{"formula": "Ba2NbO3N", "sg": "Cmcm, #63", "xc": "r²SCAN", "enthalpy of formation [eV atom⁻¹]": -2.66}
{"formula": "K10Pd2S7", "sg": "P-1", "xc": "r²SCAN+rVV10", "enthalpy of formation [eV atom⁻¹]": -1.09}
{"formula": "Na4MnPtS4", "sg": "Ibam, #72", "xc": "r²SCAN", "enthalpy of formation [eV atom⁻¹]": -1.04}
{"formula": "Sr2FeAlO6", "sg": "Fm-3m", "xc": "r²SCAN+U", "enthalpy of formation [eV atom⁻¹]": -2.58}
{"formula": "KMn4AsSe3", "sg": "I4mm, #107", "xc": "r²SCAN+rVV10", "enthalpy of formation [eV atom⁻¹]": -0.84}
{"formula": "Sb2Te2S", "sg": "Pm, #6", "xc": "r²SCAN+rVV10", "enthalpy of formation [eV atom⁻¹]": -0.16}
{"formula": "PrPtH5", "sg": "Pmc21", "xc": "r²SCAN", "enthalpy of formation [eV atom⁻¹]": -0.48}
{"formula": "W2Ni3Si", "sg": "R-3m, #166", "xc": "r²SCAN", "enthalpy of formation [eV atom⁻¹]": -0.31}